[the RPA on formation and cohesion (on r2SCAN's orbitals)] Rh2Te3 (space group R-3c): atomisation energy per atom within the random phase approximation (RPA) = 3.99 eV atom⁻¹, formation energy from exact exchange plus RPA correlation (EXX+RPA) = -0.40 eV atom⁻¹
[the RPA on formation and cohesion (on r2SCAN's orbitals)] Pt8In (space group I4/mmm): atomisation energy per atom within the random phase approximation (RPA) = 5.45 eV atom⁻¹
[the RPA on formation and cohesion (on r2SCAN's orbitals)] Ti8C3N4 (space group C2/m): atomisation energy per atom within the random phase approximation (RPA) = 6.52 eV atom⁻¹
[the RPA on formation and cohesion (on r2SCAN's orbitals)] BaPd2Sn (space group Pmmn): atomisation energy per atom within the random phase approximation (RPA) = 3.83 eV atom⁻¹
[the RPA on formation and cohesion (on r2SCAN's orbitals)] Sc3Tc (space group P63/mmc): atomisation energy per atom within the random phase approximation (RPA) = 4.73 eV atom⁻¹, formation energy from exact exchange plus RPA correlation (EXX+RPA) = -0.042 eV atom⁻¹
[the RPA on formation and cohesion (on r2SCAN's orbitals)] ZnIrF6 (space group R-3): atomisation energy per atom within the random phase approximation (RPA) = 3.41 eV atom⁻¹, formation energy from exact exchange plus RPA correlation (EXX+RPA) = -1.83 eV atom⁻¹
[the RPA on formation and cohesion (on r2SCAN's orbitals)] NiAs-type RhBi (space group P63/mmc): atomisation energy per atom within the random phase approximation (RPA) = 4.30 eV atom⁻¹, formation energy from exact exchange plus RPA correlation (EXX+RPA) = -0.217 eV atom⁻¹
[the RPA on formation and cohesion (on r2SCAN's orbitals)] Hf5TaOs4 (space group P4/mmm): atomisation energy per atom within the random phase approximation (RPA) = 7.99 eV atom⁻¹, formation energy from exact exchange plus RPA correlation (EXX+RPA) = -0.542 eV atom⁻¹
[the RPA on formation and cohesion (on r2SCAN's orbitals)] Na2C2O4 (space group P21/c): atomisation energy per atom within the random phase approximation (RPA) = 4.93 eV atom⁻¹, formation energy from exact exchange plus RPA correlation (EXX+RPA) = -1.68 eV atom⁻¹; vs measured: formation enthalpy -1318 kJ/mol (298 K)
[the RPA on formation and cohesion (on r2SCAN's orbitals)] RuAl12 (space group Im-3): atomisation energy per atom within the random phase approximation (RPA) = 3.67 eV atom⁻¹, formation energy from exact exchange plus RPA correlation (EXX+RPA) = -0.194 eV atom⁻¹
[the RPA on formation and cohesion (on r2SCAN's orbitals)] ordered Na0.25Li0.75NH2 (space group I-4): atomisation energy per atom within the random phase approximation (RPA) = 3.16 eV atom⁻¹, formation energy from exact exchange plus RPA correlation (EXX+RPA) = -0.473 eV atom⁻¹
[the RPA on formation and cohesion (on r2SCAN's orbitals)] Li3Ga(BO3)2 (space group P-1): atomisation energy per atom within the random phase approximation (RPA) = 5.23 eV atom⁻¹, formation energy from exact exchange plus RPA correlation (EXX+RPA) = -2.482 eV atom⁻¹
[the RPA on formation and cohesion (on r2SCAN's orbitals)] YMoN3 (space group C2/c): atomisation energy per atom within the random phase approximation (RPA) = 5.87 eV atom⁻¹, formation energy from exact exchange plus RPA correlation (EXX+RPA) = -0.88 eV atom⁻¹
[the RPA on formation and cohesion (on r2SCAN's orbitals)] Sb4SiSe8 (space group F-43m): atomisation energy per atom within the random phase approximation (RPA) = 2.91 eV atom⁻¹, formation energy from exact exchange plus RPA correlation (EXX+RPA) = -0.27 eV atom⁻¹
[the RPA on formation and cohesion (on r2SCAN's orbitals)] HgCd2 (space group I4/mmm): atomisation energy per atom within the random phase approximation (RPA) = 0.82 eV atom⁻¹, formation energy from exact exchange plus RPA correlation (EXX+RPA) = -0.01 eV atom⁻¹
[the RPA on formation and cohesion (on r2SCAN's orbitals)] PCl2F (space group Pnma): atomisation energy per atom within the random phase approximation (RPA) = 2.89 eV atom⁻¹, formation energy from exact exchange plus RPA correlation (EXX+RPA) = -1.29 eV atom⁻¹
[the RPA on formation and cohesion (on r2SCAN's orbitals)] PbMgGa2N4 (space group I-42m): atomisation energy per atom within the random phase approximation (RPA) = 3.87 eV atom⁻¹, formation energy from exact exchange plus RPA correlation (EXX+RPA) = -0.254 eV atom⁻¹
[the RPA on formation and cohesion (on r2SCAN's orbitals)] rock salt SrS (space group Fm-3m): atomisation energy per atom within the random phase approximation (RPA) = 4.61 eV atom⁻¹, formation energy from exact exchange plus RPA correlation (EXX+RPA) = -2.48 eV atom⁻¹; vs measured: cohesive energy 910 kJ/mol (heats of formation), formation enthalpy -472.4 kJ/mol (298 K)
[the RPA on formation and cohesion (on r2SCAN's orbitals)] SnTe (space group Pnma): atomisation energy per atom within the random phase approximation (RPA) = 3.06 eV atom⁻¹; vs measured: SnTe (Fm-3m): cohesive energy 568 kJ/mol (heats of formation)
[the RPA on formation and cohesion (on r2SCAN's orbitals)] Mg2InPN4 (space group Pmn21): atomisation energy per atom within the random phase approximation (RPA) = 4.24 eV atom⁻¹
[the RPA on formation and cohesion (on r2SCAN's orbitals)] 1:2 ordered perovskite Ba3CaTa2O9: atomisation energy per atom within the random phase approximation (RPA) = 6.35 eV atom⁻¹, formation energy from exact exchange plus RPA correlation (EXX+RPA) = -3.33 eV atom⁻¹
[the RPA on formation and cohesion (on r2SCAN's orbitals)] ordered Zr1.5Ti0.5Cu (space group P4mm): atomisation energy per atom within the random phase approximation (RPA) = 4.94 eV atom⁻¹
[the RPA on formation and cohesion (on r2SCAN's orbitals)] Ti3S (space group I-4): atomisation energy per atom within the random phase approximation (RPA) = 4.97 eV atom⁻¹
[the RPA on formation and cohesion (on r2SCAN's orbitals)] Na3BS3 (space group C2/c): atomisation energy per atom within the random phase approximation (RPA) = 3.58 eV atom⁻¹, formation energy from exact exchange plus RPA correlation (EXX+RPA) = -1.18 eV atom⁻¹